Formula & Case & Functional & Remark & Result \\
\hline
β-Si$_{3}$N$_{4}$(10$\bar{1}$0) with 1.5 HBr/nm² adsorbed on the bare surface & reaction HBr(g) → HBr(surface, split or whole), surface unit cell of 1.32 nm² & RPBE//r2SCAN+rVV10 & not checked against measurements; a rebuilt layer, which a real surface needn't reach & average reaction energy from zero to this coverage -3.67 eV; coverage-averaged reaction energy, 0.8 nm⁻² → this coverage -3.77 eV \\
initially bare NiAl(110), after adsorbing 13.0 N per nm² & reaction NH3(g) → N(surface) + 3/2 H2(g), 0.92 nm² cell & r2SCAN+rVV10 & this method missed its lab check; a rebuilt layer, which a real surface needn't reach; its electronic state is in doubt; r2SCAN+rVV10's magnetism here may be an artefact & average reaction energy from zero to this coverage 0.27 eV \\